Computed values

We ran PET-MAD-S 1.6 (machine-learned potential) on ScPd2Sn in P63/mmc (remark: without LO-TO splitting) and found that its highest phonon wavenumber at q = 0 (without LO–TO splitting) is 212 cm-1.
We ran GGA-PBEsol on InLa2Zn2 in P4/mbm (remark: without LO-TO splitting) and found that its highest phonon wavenumber at q = 0 (without LO–TO splitting) is 187 cm-1.